First-principles data

Q: What does DFT-LDA give for an AgLaP2S6 monolayer with the CuInP2S6 prototype structure (relaxed from a polar starting point, downward polarization) (remark: not checked against measurements)?
A: The valence band maximum relative to the vacuum above is -6.502 eV and the conduction band minimum relative to the vacuum above is -4.196 eV.

Q: What does optB86b-vdW give for a bilayer of HfSSe (S-Hf-Se from the bottom) on HfSSe (Se-Hf-S from the bottom) in AcB AcB stacking (sites lettered from the bottom, anions in capitals) (remark: not checked against measurements)?
A: The valence band maximum relative to the vacuum above is -5.846 eV and the conduction band minimum relative to the vacuum above is -5.219 eV.